DFT results

[PBE0-D3(BJ)//ωB97X-D3(BJ)] gas-phase dissociative ionization e⁻ + Zr(OMe)3(SMe) → Zr(OMe)3 + SMe⁺ (rearranged) + 2 e⁻ (remark: not checked against measurements): thermodynamic threshold energy at 0 K = 11.57 eV
[r²SCAN ΔSCF] rhombohedral lanthanum aluminium oxide (space group R-3c), Sb substituting for Al, charge +2, atom: O with 1 Al at 1.93 Å, 1 Sb at 1.95 Å and 4 La at 2.54 to 3.04 Å, 1.9 Å from the defect (remark: such values missed their lab check): O 1s core-level shift relative to the perfect crystal = 1.18 eV, initial-state contribution to the O 1s core-level shift relative to the perfect crystal = 1.27 eV, final-state term of the O 1s CLS (referenced to the defect-free bulk) = -0.09 eV
[HSE06] zinc-blende GaAs (space group F-43m), Si on Ga's site next to a vacancy of Ga, charge 0, spin 1, about C1 symmetry, nucleus: Ga with 4 As at 2.45 to 2.52 Å, 5.95 Å from the atom with the most spin (remark: the ground state is unsure; the isotropic part lacks core polarization): smallest-magnitude principal value of the ⁶⁹Ga hyperfine tensor = 29.6 MHz, intermediate-magnitude principal value of the ⁶⁹Ga hyperfine tensor = 30.1 MHz, gallium-69 hyperfine parameter along the principal axis of strongest coupling = 40.2 MHz
[r2SCAN] amorphous In-Zn-O with In:Zn = 1:5, O atom (neighbours Zn at 1.81 Å (which has 3 O), Zn at 1.91 Å (4 O), Zn at 1.95 Å (4 O); 3.3 Å from the defect) at an O vacancy with one H 2.0 Å away (charge 0; as H on metal; the missing O was bonded to 4 Zn; the metals nearest to the vacant site are Zn at 1.9 Å, Zn at 1.9 Å, Zn at 2.3 Å, Zn at 2.4 Å and Zn at 3.4 Å) (remark: a learned potential made the glass; it may ionize in a larger cell; this form is never the stable one in HSE06): s-channel spin population in the atom's projector augmented-wave sphere = 0.002 electrons, p-electron spin moment of the atom within its PAW sphere = 0.027 electrons
[rev-vdW-DF2] Si3H8 on the Ni-terminated (100) surface of δ-Ni2Si (axes b < a < c) bearing 5.7 CO species per nm², 1.05 nm² cell (remark: this method missed its lab check on clean surfaces; the layer rearranges into a higher form than its reference, and a lower one may exist; it may split as it lands): adsorption energy (negative values indicate binding) = -1.44 eV
[PBEsol ΔSCF on HSE06 geometries] Si3N4 on the polar faces of GaN, N atom (bonded to 3 Si at 1.71 to 1.80 Å; 0.0 Å from the defect's centre; 3.2 Å into the amorphous Si3N4 from the interface at the Ga face (0001) of GaN) at an N dangling bond (backed by two Si) (charge -1; 3.2 Å into the amorphous Si3N4 from the interface at the Ga face (0001) of GaN) in a stack (remark: atoms' shifts narrowly missed their lab check; one small model of the interface; the defect has rebonded away from its first site; includes this model's interface dipole): N 1s CLS vs. the mean BE in the defect-free GaN interior = -0.70 eV, N 1s core-level shift in the initial-state approximation, relative to the average for atoms inside the GaN in the absence of the defect = -1.56 eV, screening contribution to the N 1s core-level shift, referenced to the average inside the GaN without the defect = 0.86 eV
[rev-vdW-DF2] additional I adatom on Al/Ni-terminated NiAl(110) already covered with 7.5 I per nm², 0.94 nm² cell (remark: the layer rearranges into a higher form than its reference, and a lower one may exist): net adsorbate charge (Bader partitioning of the electron density) = -0.30 e, adsorbate-induced work function change = 0.61 eV, maximum harmonic vibrational wavenumber of the adsorbate = 135 1/cm
[HSE06 + one-dimensional multiphonon theory] 4H-carborundum (space group P6_3mc), complex of Al substituting for Si and the C vacancy, on the hexagonal site of C and the quasi-cubic site of Si, net spin 1 μB at charge 0 and 0 μB at charge -1 (remark: the spin is unsure; other routes probably dominate; such values missed their lab check badly, and real capture can be far faster): hole capture cross-section σp at 300 K via direct multiphonon emission, defect charge q = -1 before capture = 3e-24 cm², hole capture cross-section σp at 450 K via direct multiphonon emission, defect charge q = -1 before capture = 2.1e-23 cm², nonradiative hole capture coefficient at 300 K, direct multiphonon emission, for a centre initially in charge state -1 = 2.8e-17 cm³/s, activation energy of the hole capture cross section near 300 K for charge state -1 = 0.10 eV